* RuAl(110) on Sc2O3(110) (bixbyite structure): r²SCAN+rVV10 (remark: this method failed a lab check: a work of adhesion's change between two substrates) work of separation W_sep 1.34 J/m2, interfacial work of adhesion (bounded above by 2γ of the metal) 1.34 J/m2, contact angle 120 degrees